1. C₁₀H₈N₂O₅ (#46): r2SCAN+rVV10 shifted to the HSE06 gap calculated absorption edge offset above E_g 0.61 eV, absorption threshold for vertical transitions at α = 10 μm⁻¹ 4.35 eV, α_direct at λ = 589 nm 0.090 per μm, ideal solar conversion efficiency of a 0.5 micron thick PV cell without phonon-assisted absorption 9.1 %